MgNi2Bi4 (space group Cmcm); r2SCAN+rVV10; shear modulus of elasticity: 20 GPa; Young's modulus (Y): 52 GPa
MgNb3Fe8 (space group P3m1); r2SCAN; shear modulus of elasticity: 86 GPa; Young's modulus (Y): 214 GPa